Computed values

* SrAuScSe3 [P2_1/m], free holes: HSE06 + SOC absolute Seebeck coefficient S(T = 300 K) at doping level N = 1e+18 cm⁻³ 439 μV/K, absolute Seebeck coefficient S(T = 300 K) at doping level N = 1e+19 cm⁻³ 249 μV/K, absolute Seebeck coefficient S(T = 300 K) at doping level N = 1e+20 cm⁻³ 101 μV/K, absolute Seebeck coefficient S(T = 300 K) at doping level N = 1e+21 cm⁻³ 11 μV/K
* SrPdF6 [R-3], n-type carriers: HSE06 + SOC (remark: The electrons are so heavy that they may hop rather than move in bands, which the calculation assumes) absolute Seebeck coefficient S(T = 300 K) at doping level N = 1e+18 cm⁻³ -769 μV/K, absolute Seebeck coefficient S(T = 300 K) at doping level N = 1e+19 cm⁻³ -571 μV/K, absolute Seebeck coefficient S(T = 300 K) at doping level N = 1e+20 cm⁻³ -374 μV/K, absolute Seebeck coefficient S(T = 300 K) at doping level N = 1e+21 cm⁻³ -184 μV/K
* cubic BaTiO3 [Pm-3m], holes: HSE06 + SOC absolute Seebeck coefficient S(T = 300 K) at doping level N = 1e+18 cm⁻³ 741 μV/K, absolute Seebeck coefficient S(T = 300 K) at doping level N = 1e+19 cm⁻³ 543 μV/K, absolute Seebeck coefficient S(T = 300 K) at doping level N = 1e+20 cm⁻³ 347 μV/K, absolute Seebeck coefficient S(T = 300 K) at doping level N = 1e+21 cm⁻³ 163 μV/K
* Ca5Ge2N6 [C2/c], n-type carriers: HSE06 + SOC absolute Seebeck coefficient S(T = 300 K) at doping level N = 1e+18 cm⁻³ -344 μV/K, absolute Seebeck coefficient S(T = 300 K) at doping level N = 1e+19 cm⁻³ -161 μV/K, absolute Seebeck coefficient S(T = 300 K) at doping level N = 1e+20 cm⁻³ -45 μV/K
* SrTi2O5 [Cmcm], n-type carriers: r2SCAN + SOC absolute Seebeck coefficient S(T = 300 K) at doping level N = 1e+18 cm⁻³ -653 μV/K, absolute Seebeck coefficient S(T = 300 K) at doping level N = 1e+19 cm⁻³ -455 μV/K, absolute Seebeck coefficient S(T = 300 K) at doping level N = 1e+20 cm⁻³ -262 μV/K, absolute Seebeck coefficient S(T = 300 K) at doping level N = 1e+21 cm⁻³ -84 μV/K
* Ho3AlC [Pm-3m], holes: HSE absolute Seebeck coefficient S(T = 300 K) at doping level N = 1e+18 cm⁻³ -32 μV/K, absolute Seebeck coefficient S(T = 300 K) at doping level N = 1e+19 cm⁻³ -30 μV/K, absolute Seebeck coefficient S(T = 300 K) at doping level N = 1e+20 cm⁻³ -10 μV/K, absolute Seebeck coefficient S(T = 300 K) at doping level N = 1e+21 cm⁻³ 36 μV/K
* bixbyite In2O3 [Ia-3], holes: r2SCAN + SOC (remark: The holes are so heavy that they may hop rather than move in bands, which the calculation assumes) absolute Seebeck coefficient S(T = 300 K) at doping level N = 1e+18 cm⁻³ 807 μV/K, absolute Seebeck coefficient S(T = 300 K) at doping level N = 1e+19 cm⁻³ 609 μV/K, absolute Seebeck coefficient S(T = 300 K) at doping level N = 1e+20 cm⁻³ 410 μV/K, absolute Seebeck coefficient S(T = 300 K) at doping level N = 1e+21 cm⁻³ 213 μV/K
* InGa2F9 [P321], free holes: HSE06 + SOC (remark: The holes are so heavy that they may hop rather than move in bands, which the calculation assumes) absolute Seebeck coefficient S(T = 300 K) at doping level N = 1e+18 cm⁻³ 765 μV/K, absolute Seebeck coefficient S(T = 300 K) at doping level N = 1e+19 cm⁻³ 567 μV/K, absolute Seebeck coefficient S(T = 300 K) at doping level N = 1e+20 cm⁻³ 370 μV/K, absolute Seebeck coefficient S(T = 300 K) at doping level N = 1e+21 cm⁻³ 180 μV/K
* MgSc2SnO6 [R3], holes: HSE06 + SOC absolute Seebeck coefficient S(T = 300 K) at doping level N = 1e+18 cm⁻³ 798 μV/K, absolute Seebeck coefficient S(T = 300 K) at doping level N = 1e+19 cm⁻³ 599 μV/K, absolute Seebeck coefficient S(T = 300 K) at doping level N = 1e+20 cm⁻³ 402 μV/K, absolute Seebeck coefficient S(T = 300 K) at doping level N = 1e+21 cm⁻³ 211 μV/K
* NaCl-type erbium monophosphide, free holes: r2SCAN + SOC (remark: The undoped crystal's own electrons and holes change the coefficient by 10 μV/K or more up to 10²⁰ per cm³ at 300 K, up to 10²¹ at 600 K and up to 10²¹ at 900 K, and the second set's often at heavier doping and lower temperature too. Those values, of which some even have their sign reversed, hang on the overlap, and on giving electrons and holes the same relaxation time. r2SCAN can close a real gap. In the DFT code and without spin-orbit coupling, HSE06 gives these bands no gap) absolute Seebeck coefficient S(T = 300 K) at doping level N = 1e+18 cm⁻³ -5 μV/K, absolute Seebeck coefficient S(T = 300 K) at doping level N = 1e+19 cm⁻³ -5 μV/K, absolute Seebeck coefficient S(T = 300 K) at doping level N = 1e+20 cm⁻³ -3 μV/K, absolute Seebeck coefficient S(T = 300 K) at doping level N = 1e+21 cm⁻³ 9 μV/K
* Ba3Ta2S8 [P2/m], holes: r2SCAN + SOC (remark: The undoped crystal's own electrons and holes change the coefficient by 10 μV/K or more up to 10¹⁸ per cm³ at 900 K, and the second set's often at heavier doping and lower temperature too. Those values hang on the gap, and on giving electrons and holes the same relaxation time. r2SCAN usually makes a gap too narrow. HSE06 gives these bands a gap of 1.36 eV) absolute Seebeck coefficient S(T = 300 K) at doping level N = 1e+18 cm⁻³ 495 μV/K, absolute Seebeck coefficient S(T = 300 K) at doping level N = 1e+19 cm⁻³ 299 μV/K, absolute Seebeck coefficient S(T = 300 K) at doping level N = 1e+20 cm⁻³ 121 μV/K, absolute Seebeck coefficient S(T = 300 K) at doping level N = 1e+21 cm⁻³ 39 μV/K
* Ba2Zn2Sb2O [P6_3/mmc], free holes: HSE06 + SOC absolute Seebeck coefficient S(T = 300 K) at doping level N = 1e+18 cm⁻³ 292 μV/K, absolute Seebeck coefficient S(T = 300 K) at doping level N = 1e+19 cm⁻³ 129 μV/K, absolute Seebeck coefficient S(T = 300 K) at doping level N = 1e+20 cm⁻³ 60 μV/K
* ZnTa2O6 [P42/mnm], electrons: r2SCAN + SOC absolute Seebeck coefficient S(T = 300 K) at doping level N = 1e+18 cm⁻³ -694 μV/K, absolute Seebeck coefficient S(T = 300 K) at doping level N = 1e+19 cm⁻³ -496 μV/K, absolute Seebeck coefficient S(T = 300 K) at doping level N = 1e+20 cm⁻³ -298 μV/K, absolute Seebeck coefficient S(T = 300 K) at doping level N = 1e+21 cm⁻³ -109 μV/K
* cubic Ca3AsN, free holes: HSE06 + SOC absolute Seebeck coefficient S(T = 300 K) at doping level N = 1e+18 cm⁻³ 401 μV/K, absolute Seebeck coefficient S(T = 300 K) at doping level N = 1e+19 cm⁻³ 212 μV/K, absolute Seebeck coefficient S(T = 300 K) at doping level N = 1e+20 cm⁻³ 78 μV/K, absolute Seebeck coefficient S(T = 300 K) at doping level N = 1e+21 cm⁻³ 28 μV/K
* AuAsTe [Pca21], holes: r2SCAN + SOC (remark: The undoped crystal's own electrons and holes change the coefficient by 10 μV/K or more up to 10¹⁸ per cm³ at 600 K and up to 10¹⁹ at 900 K, and the second set's often at heavier doping and lower temperature too. Those values, of which some even have their sign reversed, hang on the gap, and on giving electrons and holes the same relaxation time. r2SCAN usually makes a gap too narrow. HSE06 gives these bands a gap of 0.72 eV) absolute Seebeck coefficient S(T = 300 K) at doping level N = 1e+18 cm⁻³ 532 μV/K, absolute Seebeck coefficient S(T = 300 K) at doping level N = 1e+19 cm⁻³ 338 μV/K, absolute Seebeck coefficient S(T = 300 K) at doping level N = 1e+20 cm⁻³ 163 μV/K, absolute Seebeck coefficient S(T = 300 K) at doping level N = 1e+21 cm⁻³ 48 μV/K
* ordered Hg0.5Cd0.5O [C2/m], free holes: HSE06 + SOC absolute Seebeck coefficient S(T = 300 K) at doping level N = 1e+18 cm⁻³ 705 μV/K, absolute Seebeck coefficient S(T = 300 K) at doping level N = 1e+19 cm⁻³ 507 μV/K, absolute Seebeck coefficient S(T = 300 K) at doping level N = 1e+20 cm⁻³ 316 μV/K, absolute Seebeck coefficient S(T = 300 K) at doping level N = 1e+21 cm⁻³ 146 μV/K
* SrIr2Ge2 [I4/mmm], n-type carriers: r2SCAN + SOC (remark: The undoped crystal's own electrons and holes change the coefficient by 10 μV/K or more up to 10²¹ per cm³ at 300 K, up to 10²¹ at 600 K and up to 10²¹ at 900 K, and the second set's often at heavier doping and lower temperature too. Those values hang on the overlap, and on giving electrons and holes the same relaxation time. HSE06 gives these bands no gap) absolute Seebeck coefficient S(T = 300 K) at doping level N = 1e+18 cm⁻³ 0 μV/K, absolute Seebeck coefficient S(T = 300 K) at doping level N = 1e+19 cm⁻³ 0 μV/K, absolute Seebeck coefficient S(T = 300 K) at doping level N = 1e+20 cm⁻³ 0 μV/K, absolute Seebeck coefficient S(T = 300 K) at doping level N = 1e+21 cm⁻³ 0 μV/K
* β-LiErO2, free holes: r2SCAN + SOC absolute Seebeck coefficient S(T = 300 K) at doping level N = 1e+18 cm⁻³ 743 μV/K, absolute Seebeck coefficient S(T = 300 K) at doping level N = 1e+19 cm⁻³ 545 μV/K, absolute Seebeck coefficient S(T = 300 K) at doping level N = 1e+20 cm⁻³ 351 μV/K, absolute Seebeck coefficient S(T = 300 K) at doping level N = 1e+21 cm⁻³ 174 μV/K
* Ag2CdGeTe3Se [Cm], n-type carriers: HSE06 + SOC absolute Seebeck coefficient S(T = 300 K) at doping level N = 1e+18 cm⁻³ -199 μV/K, absolute Seebeck coefficient S(T = 300 K) at doping level N = 1e+19 cm⁻³ -77 μV/K, absolute Seebeck coefficient S(T = 300 K) at doping level N = 1e+20 cm⁻³ -50 μV/K
* Ag2In2SiSe6 [Cc], holes: r2SCAN + SOC (remark: The undoped crystal's own electrons and holes change the coefficient by 10 μV/K or more up to 10¹⁸ per cm³ at 900 K, and the second set's often at heavier doping and lower temperature too. Those values hang on the gap, and on giving electrons and holes the same relaxation time. r2SCAN usually makes a gap too narrow. HSE06 gives these bands a gap of 1.41 eV) absolute Seebeck coefficient S(T = 300 K) at doping level N = 1e+18 cm⁻³ 506 μV/K, absolute Seebeck coefficient S(T = 300 K) at doping level N = 1e+19 cm⁻³ 312 μV/K, absolute Seebeck coefficient S(T = 300 K) at doping level N = 1e+20 cm⁻³ 145 μV/K, absolute Seebeck coefficient S(T = 300 K) at doping level N = 1e+21 cm⁻³ 69 μV/K
* antiperovskite Ba3SnO, free holes: HSE06 + SOC absolute Seebeck coefficient S(T = 300 K) at doping level N = 1e+18 cm⁻³ 19 μV/K, absolute Seebeck coefficient S(T = 300 K) at doping level N = 1e+19 cm⁻³ 132 μV/K, absolute Seebeck coefficient S(T = 300 K) at doping level N = 1e+20 cm⁻³ 48 μV/K
* zinc germanium diarsenide [P-4m2], n-type carriers: r2SCAN + SOC (remark: The undoped crystal's own electrons and holes change the coefficient by 10 μV/K or more up to 10¹⁹ per cm³ at 300 K, up to 10²⁰ at 600 K and up to 10²⁰ at 900 K, and the second set's often at heavier doping and lower temperature too. Those values hang on the overlap, and on giving electrons and holes the same relaxation time. r2SCAN can close a real gap) absolute Seebeck coefficient S(T = 300 K) at doping level N = 1e+18 cm⁻³ 0 μV/K, absolute Seebeck coefficient S(T = 300 K) at doping level N = 1e+19 cm⁻³ -6 μV/K, absolute Seebeck coefficient S(T = 300 K) at doping level N = 1e+20 cm⁻³ -39 μV/K
* chalcopyrite CuGaTe2 [I-42d], holes: r2SCAN + SOC (remark: The undoped crystal's own electrons and holes change the coefficient by 10 μV/K or more up to 10¹⁹ per cm³ at 900 K, and the second set's often at heavier doping and lower temperature too. Those values hang on the gap, and on giving electrons and holes the same relaxation time. r2SCAN usually makes a gap too narrow. HSE06 gives these bands a gap of 1.18 eV) absolute Seebeck coefficient S(T = 300 K) at doping level N = 1e+18 cm⁻³ 424 μV/K, absolute Seebeck coefficient S(T = 300 K) at doping level N = 1e+19 cm⁻³ 236 μV/K, absolute Seebeck coefficient S(T = 300 K) at doping level N = 1e+20 cm⁻³ 89 μV/K, absolute Seebeck coefficient S(T = 300 K) at doping level N = 1e+21 cm⁻³ 33 μV/K
* wurtzite boron monoarsenide, n-type carriers: HSE06 + SOC absolute Seebeck coefficient S(T = 300 K) at doping level N = 1e+18 cm⁻³ -519 μV/K, absolute Seebeck coefficient S(T = 300 K) at doping level N = 1e+19 cm⁻³ -323 μV/K, absolute Seebeck coefficient S(T = 300 K) at doping level N = 1e+20 cm⁻³ -144 μV/K, absolute Seebeck coefficient S(T = 300 K) at doping level N = 1e+21 cm⁻³ -59 μV/K
* Rb2LiPO4 [Cmc21], electrons: HSE06 + SOC absolute Seebeck coefficient S(T = 300 K) at doping level N = 1e+18 cm⁻³ -394 μV/K, absolute Seebeck coefficient S(T = 300 K) at doping level N = 1e+19 cm⁻³ -204 μV/K, absolute Seebeck coefficient S(T = 300 K) at doping level N = 1e+20 cm⁻³ -64 μV/K
* MgSnF4 [P-1], n-type carriers: HSE06 + SOC absolute Seebeck coefficient S(T = 300 K) at doping level N = 1e+18 cm⁻³ -655 μV/K, absolute Seebeck coefficient S(T = 300 K) at doping level N = 1e+19 cm⁻³ -458 μV/K, absolute Seebeck coefficient S(T = 300 K) at doping level N = 1e+20 cm⁻³ -266 μV/K, absolute Seebeck coefficient S(T = 300 K) at doping level N = 1e+21 cm⁻³ -104 μV/K
* C10H14B2CdCl4N2O4 [P-1], free holes: HSE06 + SOC absolute Seebeck coefficient S(T = 300 K) at doping level N = 1e+18 cm⁻³ 707 μV/K, absolute Seebeck coefficient S(T = 300 K) at doping level N = 1e+19 cm⁻³ 509 μV/K, absolute Seebeck coefficient S(T = 300 K) at doping level N = 1e+20 cm⁻³ 311 μV/K, absolute Seebeck coefficient S(T = 300 K) at doping level N = 1e+21 cm⁻³ 116 μV/K
* La2Cu2O2TeSe [P4mm], holes: r2SCAN + SOC absolute Seebeck coefficient S(T = 300 K) at doping level N = 1e+18 cm⁻³ 456 μV/K, absolute Seebeck coefficient S(T = 300 K) at doping level N = 1e+19 cm⁻³ 265 μV/K, absolute Seebeck coefficient S(T = 300 K) at doping level N = 1e+20 cm⁻³ 116 μV/K, absolute Seebeck coefficient S(T = 300 K) at doping level N = 1e+21 cm⁻³ 47 μV/K
* CaBi2HfO6 [R3], free holes: HSE06 + SOC (remark: The holes are so heavy that they may hop rather than move in bands, which the calculation assumes) absolute Seebeck coefficient S(T = 300 K) at doping level N = 1e+18 cm⁻³ 744 μV/K, absolute Seebeck coefficient S(T = 300 K) at doping level N = 1e+19 cm⁻³ 546 μV/K, absolute Seebeck coefficient S(T = 300 K) at doping level N = 1e+20 cm⁻³ 348 μV/K, absolute Seebeck coefficient S(T = 300 K) at doping level N = 1e+21 cm⁻³ 156 μV/K
* tribarium diarsenate [R-3m], n-type carriers: HSE06 + SOC absolute Seebeck coefficient S(T = 300 K) at doping level N = 1e+18 cm⁻³ -378 μV/K, absolute Seebeck coefficient S(T = 300 K) at doping level N = 1e+19 cm⁻³ -190 μV/K, absolute Seebeck coefficient S(T = 300 K) at doping level N = 1e+20 cm⁻³ -58 μV/K
* strontium magnesium tetrafluoride [Cmc2_1], free holes: HSE06 + SOC (remark: The holes are so heavy that they may hop rather than move in bands, which the calculation assumes) absolute Seebeck coefficient S(T = 300 K) at doping level N = 1e+18 cm⁻³ 801 μV/K, absolute Seebeck coefficient S(T = 300 K) at doping level N = 1e+19 cm⁻³ 603 μV/K, absolute Seebeck coefficient S(T = 300 K) at doping level N = 1e+20 cm⁻³ 404 μV/K, absolute Seebeck coefficient S(T = 300 K) at doping level N = 1e+21 cm⁻³ 206 μV/K
* LaIr4B4 [P4_2/n], free holes: r2SCAN + SOC (remark: The undoped crystal's own electrons and holes change the coefficient by 10 μV/K or more up to 10²¹ per cm³ at 300 K, up to 10²¹ at 600 K and up to 10²¹ at 900 K, and the second set's often at heavier doping and lower temperature too. Those values, of which some even have their sign reversed, hang on the overlap, and on giving electrons and holes the same relaxation time. r2SCAN can close a real gap. HSE06 gives these bands no gap) absolute Seebeck coefficient S(T = 300 K) at doping level N = 1e+18 cm⁻³ 4 μV/K, absolute Seebeck coefficient S(T = 300 K) at doping level N = 1e+19 cm⁻³ 4 μV/K, absolute Seebeck coefficient S(T = 300 K) at doping level N = 1e+20 cm⁻³ 4 μV/K, absolute Seebeck coefficient S(T = 300 K) at doping level N = 1e+21 cm⁻³ -2 μV/K